rMS-RPBEl predicts that the (010) surface of NpPt (Cmcm) (5.1 Å film) has a density of states within about 0.2 eV of the Fermi level of 2.806 states/eV per atom, a spin polarisation near the Fermi level of 75.55 % and a largest spin moment on one atom of 3.802 μB.
revTPSS predicts that a neutral Ti vacancy defect (Vac_{Ti}) (site 3 of 3) in ZrTi3C3N (#160) (32-atom cell, from the pure elements) (remark: doubtful: it includes the strain energy of another functional's geometry) has a formation energy of 7.2 eV.
r2SCAN+rVV10 predicts that a neutral O vacancy (site 5 of 5) in V2O5 (Cc) (28-atom cell) has a net spin moment of the cell of 2 μB and a largest spin moment on one atom of 0.738 μB.
DFT (LDA) predicts that Ru6NiCu2Al5 (#99) has a density of states within about 0.4 eV of the Fermi level of 0.891 states/eV per atom.
DFT (PBEsol) gives La2PtSn2 (#12) a formation energy of -1.0 eV per atom.
SCAN+rVV10 gives a (110)-oriented surface of ScRh4 (#87) (12.9 Å film) a density of states within about 0.2 eV of the Fermi level of 1.181 states/eV per atom.
hybrid DFT (HSE06) predicts that a (110) film of MgY2Sc (about 7 Å thick, with Al for the outermost Mg) has a calculated band gap of 0.0 eV.
GLLB-SC gives Zn2Cd2STe3 (#35) a hole mass (harmonic mean over directions) of 0.233 m_e.
vdW-DF2 predicts that a (100)-oriented surface of KPdH (#63) (8.2 Å film) (remark: doubtful: it includes the strain energy of another functional's geometry) has a surface energy of 0.4 J/m².
mBJ gives MgAg2TiS4 (#82) a calculated band gap of 1.7 eV.
TASK predicts that Zr3IrRhNiAl3 (P3) has a density of states within about 0.4 eV of the Fermi level of 0.447 states/eV per atom.
hybrid DFT (HSE06) predicts that a P atom occupying a Sb lattice site (P_{Sb}) in Ag3SbSe3 (#148) (1 in 4) has a substitution energy of 1.2 eV.